{"compound": "monoclinic Au2Cu3InSn6", "space_group": "Cm", "system": "V_Cu[0] (next to 1 Au, 1 Cu and 6 Sn), 36-atom supercell, referenced to the pure elements", "method": "r2SCAN meta-GGA", "formation energy [eV]": 0.2}
{"compound": "monoclinic PdNb2Se6", "space_group": "C2/m", "system": "Pd_Se[0] (site 1 of 3), 45-atom supercell, referenced to the pure elements", "method": "rVV10", "formation energy [eV]": 1.8}
{"compound": "monoclinic ordered In0.875Ga0.125P0.75As0.25", "space_group": "Pm", "system": "As_P[0] (site 1 of 6), 32-atom supercell, referenced to the pure elements", "method": "optB86b-vdW", "remark": "doubtful: it includes the strain energy of another functional's geometry", "formation energy [eV]": 0.1}
{"compound": "cubic TiTaCr4", "space_group": "F-43m", "system": "V_Ti[0], 24-atom supercell, referenced to the pure elements", "method": "r2SCAN meta-GGA", "formation energy [eV]": 5.3}
{"compound": "trigonal Ta2MoCo8Ni", "space_group": "P3m1", "system": "V_Ta[0] (next to 10 Co, 3 Ni and 3 Ta), 36-atom supercell, referenced to the pure elements", "method": "r2SCAN meta-GGA", "formation energy [eV]": 2.9}
{"compound": "rhombohedral Sc2SnAs", "space_group": "R-3m", "system": "Sc_Sn[0], 28-atom supercell, referenced to the pure elements", "method": "PET-OMat-S (machine-learned potential)", "formation energy [eV]": 1.8}
{"compound": "hexagonal lutetium(III) hydride", "system": "V_H[0] (next to 6 H and 3 Lu), 24-atom simulation cell, H-rich chemical potentials", "method": "DFT (PBEsol)", "formation energy [eV]": 1.2}
{"compound": "cubic KBaTa2O6", "space_group": "Fm-3m", "system": "K_i[0], 30-atom supercell, referenced to the pure elements", "method": "DFT (PBEsol)", "formation energy [eV]": 5.6}
{"compound": "Y2RuCoSi2", "space_group": "P-4m2", "system": "neutral Y vacancy, 24-atom cell, from the pure elements", "method": "HSE06 hybrid DFT", "remark": "doubtful: it includes the strain energy of another functional's geometry", "formation energy [eV]": 3.8}
{"compound": "orthorhombic Pt5Zn6", "space_group": "Immm", "system": "O_i[0], 33-atom simulation cell, Zn-rich chemical potentials", "method": "DFT (PBEsol)", "formation energy [eV]": -0.4}
{"compound": "trigonal ordered ZnS0.125Se0.875", "space_group": "P3m1", "system": "V_Se[0] (site 7 of 7), 48-atom supercell, referenced to the pure elements", "method": "vdW-DF-C09", "remark": "doubtful: it includes the strain energy of another functional's geometry", "formation energy [eV]": 3.9}
{"compound": "tetragonal MgTiGa2", "space_group": "P4/mmm", "system": "Ti_Ga[0], 32-atom supercell, referenced to the pure elements", "method": "HSE06 hybrid DFT", "remark": "doubtful: it includes the strain energy of another functional's geometry", "formation energy [eV]": 0.9}
{"compound": "tetragonal La2Ni3AgSi4", "space_group": "P-4m2", "system": "V_Si[0] (site 2 of 3), 30-atom supercell, referenced to the pure elements", "method": "HSE06 hybrid DFT", "remark": "doubtful: it includes the strain energy of another functional's geometry", "formation energy [eV]": 2.5}
{"compound": "tetragonal Hf2Ga2Al", "space_group": "P4/mbm", "system": "V_Ga[0], 40-atom supercell, referenced to the pure elements", "method": "DFT (PBEsol)", "formation energy [eV]": 2.1}
{"compound": "cubic ZrIn6", "space_group": "Fm-3m", "system": "He_i[0], 28-atom simulation cell, In-rich chemical potentials", "method": "r2SCAN+SOC", "remark": "doubtful: it includes the strain energy of another functional's geometry", "formation energy [eV]": 0.3}
{"compound": "tetragonal Rb2NaScBr6", "space_group": "I4/m", "system": "H_i[0], 30-atom supercell, referenced to the pure elements", "method": "r2SCAN+rVV10", "remark": "doubtful: it includes the strain energy of another functional's geometry", "formation energy [eV]": 2.2}
{"compound": "trigonal NbW3S7Te", "space_group": "P3m1", "system": "Nb_i[0], 36-atom supercell, referenced to the pure elements", "method": "MACE-MPA-0 (machine-learned potential)", "remark": "doubtful: it includes the strain energy of another functional's geometry", "formation energy [eV]": 2.1}
{"compound": "Hf4NbN4", "space_group": "I4/m", "system": "neutral Hf vacancy, 36-atom cell, from the pure elements", "method": "HSE06 hybrid DFT", "remark": "doubtful: it includes the strain energy of another functional's geometry", "formation energy [eV]": 3.4}
{"compound": "monoclinic Sr3Ag2In9", "space_group": "C2/m", "system": "H_i[0], 28-atom supercell, referenced to the pure elements", "method": "r2SCAN+D3(BJ)", "formation energy [eV]": 0.4}
{"compound": "orthorhombic Y4PtAl3", "space_group": "Pmm2", "system": "Al_Pt[0], 32-atom supercell, referenced to the pure elements", "method": "optB88-vdW", "remark": "doubtful: it includes the strain energy of another functional's geometry", "formation energy [eV]": 1.8}
{"compound": "monoclinic ordered In0.5Al0.5P0.5As0.5", "space_group": "Cm", "system": "In_Al[0] (next to 1 As and 3 P), 36-atom supercell, referenced to the pure elements", "method": "DFT (PBEsol)", "formation energy [eV]": 0.6}
{"compound": "orthorhombic MgZn2O3", "space_group": "Pmn21", "system": "Mg_Zn[0] (site 2 of 2), 48-atom supercell, referenced to the pure elements", "method": "SevenNet-l3i5 (machine-learned potential)", "formation energy [eV]": -2.3}
{"compound": "tetragonal Ca2ScPt7P3", "space_group": "I-4m2", "system": "Sc_i[0], 26-atom supercell, referenced to the pure elements", "method": "BEEF-vdW", "remark": "doubtful: it includes the strain energy of another functional's geometry", "formation energy [eV]": 0.5}
{"compound": "L21 TiCu2In", "system": "Ti_Cu[0], 32-atom supercell, referenced to the pure elements", "method": "PET-OMat-S (machine-learned potential)", "formation energy [eV]": 0.6}